Pb2HfRuO6 (C2/m); DFT (PBEsol); average Pb-site bond length (12 nearest neighbors) 2.839 angstrom